cubic MoPtNi₄ in F-43m, No. 216, point defect V_Pt⁰, 24-atom supercell, referenced to the pure elements
functional: DFT-HSE06
remark: doubtful: it includes the strain energy of another functional's geometry
E_f: 3.22 eV

tetragonal CrCoAl₅ in P4/mmm, No. 123, point defect V_Al⁰ (12-fold site), 28-atom supercell, referenced to the pure elements
functional: DFT-r2SCAN
remark: doubtful: it includes the strain energy of another functional's geometry
E_f: 1.42 eV

monoclinic In₇GaAs₇Sb in Cm, No. 8, point defect V_In⁰ (site 4 of 5), 32-atom supercell, referenced to the pure elements
functional: vdW-DF2
remark: doubtful: it includes the strain energy of another functional's geometry
E_f: 1.21 eV

monoclinic BeZn₅S₃Se₃ in Cm, No. 8, point defect Beᵢ⁰, 36-atom supercell, referenced to the pure elements
functional: PBEsol+D3
remark: doubtful: it includes the strain energy of another functional's geometry
E_f: 2.73 eV

orthorhombic WNi₂ in Immm, No. 71, point defect V_W⁰, 27-atom simulation cell, Ni-rich chemical potentials
functional: DFT-HSE06
remark: doubtful: it includes the strain energy of another functional's geometry
E_f: 2.75 eV

orthorhombic Hf₅ZrRu₆ in Cmmm, No. 65, point defect Zr_Hf⁰ (site 3 of 3), 36-atom supercell, referenced to the pure elements
functional: DFT-HSE06
remark: doubtful: it includes the strain energy of another functional's geometry
E_f: 0.26 eV

Sr2Pt4Si3 in C2, neutral Pt vacancy (4-fold site), 36-atom cell, from the pure elements
functional: AM05
remark: doubtful: it includes the strain energy of another functional's geometry
E_f: 2.12 eV

monoclinic ordered Hf₀.₂₅Ti₀.₇₅O₂ in Cm, No. 8, point defect Tiᵢ⁰, 36-atom supercell, referenced to the pure elements
functional: r2SCAN+rVV10
E_f: -0.22 eV

tetragonal BaTiN₂ in P4/nmm, No. 129, point defect V_Ti⁰, 32-atom supercell, referenced to the pure elements
functional: DFT-HSE06
remark: doubtful: it includes the strain energy of another functional's geometry
E_f: 11.50 eV

tetragonal Ag₁₂Zn₃Al in P4/mmm, No. 123, point defect V_Zn⁰ (site 2 of 2), 32-atom supercell, referenced to the pure elements
functional: DFT (LDA)
remark: doubtful: it includes the strain energy of another functional's geometry
E_f: 1.08 eV

tetragonal Nb₃VRu₄ in P4/mmm, No. 123, point defect v_Nb⁰ (14-fold site), 32-atom supercell, referenced to the pure elements
functional: DFT-r2SCAN
E_f: 1.93 eV

Hf₂VS₄Te₂, point defect v_S⁰ (next to 1 Hf and 2 V) in a sheet, 27-atom supercell, referenced to the pure elements
functional: SevenNet-l3i5 (machine-learned potential)
E_f: 1.52 eV

trigonal Sn₂PtS₂Se₄ in P3m1, No. 156, point defect S_Se⁰ (site 3 of 4), 63-atom supercell, referenced to the pure elements
functional: rev-vdW-DF2
remark: doubtful: it includes the strain energy of another functional's geometry
E_f: -0.19 eV

rhombohedral Rb₃PoH in R-3m, No. 166, point defect V_H⁰, 35-atom supercell, referenced to the pure elements
functional: DFT-r2SCAN
E_f: 1.15 eV

Ti4GeC2P in P-6m2, neutral P-on-Ge antisite, 32-atom cell, from the pure elements
functional: DFT-HSE06
remark: doubtful: it includes the strain energy of another functional's geometry
E_f: -0.17 eV

orthorhombic SrGa₂S₂Se₂ in Cccm, No. 66, point defect S_Se⁰, 42-atom supercell, referenced to the pure elements
functional: MS1
remark: doubtful: it includes the strain energy of another functional's geometry
E_f: -0.26 eV

monoclinic Y₃ScIn₄N₈ in Cm, No. 8, point defect Oᵢ⁰, 32-atom supercell, referenced to the pure elements
functional: MACE-MPA-0 (machine-learned potential)
E_f: -0.01 eV

tetragonal CoNi₂Sb in P4/mmm, No. 123, point defect V_Co⁰, 32-atom supercell, referenced to the pure elements
functional: PET-OMat-S (machine-learned potential)
E_f: 0.27 eV

monoclinic PtAu₃ in C2/m, No. 12, point defect V_Pt⁰, 32-atom simulation cell, Pt-rich chemical potentials
functional: PET-OMat-S (machine-learned potential)
E_f: 0.42 eV

monoclinic Pd₂Ag₅ in C2/m, No. 12, point defect V_Pd⁰, 28-atom simulation cell, Ag-rich chemical potentials
functional: DFT-HSE06
remark: doubtful: it includes the strain energy of another functional's geometry
E_f: 0.72 eV

tetragonal Mg₈LaAg₄ in I4/mmm, No. 139, point defect V_La⁰, 52-atom supercell, referenced to the pure elements
functional: r2SCAN-L
remark: doubtful: it includes the strain energy of another functional's geometry
E_f: 2.37 eV

rhombohedral Cd₂Zn₃SSe₄ in R3m, No. 160, point defect V_Cd⁰ (next to 4 Se), 30-atom supercell, referenced to the pure elements
functional: DFT-PBEsol
E_f: 2.85 eV

cadmium diiodide (CdI₂), point defect V_Cd⁰ in a sheet, 36-atom simulation cell, I-rich chemical potentials
functional: MACE-MPA-0 (machine-learned potential)
E_f: -0.60 eV

monoclinic InAl₅P₅Sb in Cm, No. 8, point defect V_P⁰ (site 3 of 5), 36-atom supercell, referenced to the pure elements
functional: DFT-PBEsol
E_f: 3.77 eV

orthorhombic PdAl₃ in Pnma, No. 62, point defect V_Al⁰ (site 2 of 2), 32-atom simulation cell, Pd-rich chemical potentials
functional: r2SCAN+SOC
remark: doubtful: it includes the strain energy of another functional's geometry
E_f: 0.72 eV

rhombohedral In₃Al₄AsSb₆ in R3m, No. 160, point defect Sbᵢ⁰, 42-atom supercell, referenced to the pure elements
functional: DFT-r2SCAN
E_f: 3.26 eV

Hg5SSeTe3 in Cm, neutral S-on-Te antisite (site 2 of 3), 30-atom cell, from the pure elements
functional: SevenNet-0+D3(BJ) (machine-learned potential)
E_f: -0.18 eV

YPdZnGe2 in I-4m2, neutral Zn vacancy, 25-atom cell, from the pure elements
functional: SevenNet-0 (machine-learned potential)
E_f: -0.05 eV

trigonal LaZrNi₂Ge₂ in P-3m1, No. 164, point defect Ni_La⁰, 24-atom supercell, referenced to the pure elements
functional: AM05
remark: doubtful: it includes the strain energy of another functional's geometry
E_f: 4.24 eV

trigonal ordered Sn₀.₃₇₅Si₀.₆₂₅ in P3m1, No. 156, point defect V_Sn⁰ (next to 1 Si and 3 Sn), 32-atom simulation cell, Sn-rich chemical potentials
functional: LAK
remark: doubtful: it includes the strain energy of another functional's geometry
E_f: -0.35 eV

triclinic VHf₄TaC₆ in P1, No. 1, point defect v_Hf⁰ (site 4 of 4), 36-atom supercell, referenced to the pure elements
functional: DFT-r2SCAN
E_f: 7.68 eV

tetragonal Zr₂RhPt₃Si₄ in P-4m2, No. 115, point defect V_Si⁰ (site 1 of 3), 40-atom supercell, referenced to the pure elements
functional: r2SCAN+SOC
remark: doubtful: it includes the strain energy of another functional's geometry
E_f: 1.81 eV